First-principles data

amorphous multicomponent oxide with In, Ga and Zn cations in a mole ratio of 5:1:3, In atom (bonded to 4 O at 2.03 to 2.12 Å), quenched, defect-free, sample ID 2 by r2SCAN with semicore states (remark: such values missed their lab check, which had only other elements; a learned potential made the glass) → indium-115 quadrupolar coupling C_Q -286 MHz
amorphous InGaZnO4 with a low mass density of 4.75 g cm⁻³, In atom (bonded to 5 O at 2.09 to 2.24 Å), quenched, defect-free, sample ID 2 by HSE06 on r2SCAN geometries (remark: such values missed their lab check, which had only other elements; a learned potential made the glass) → indium-115 quadrupolar coupling C_Q 75 MHz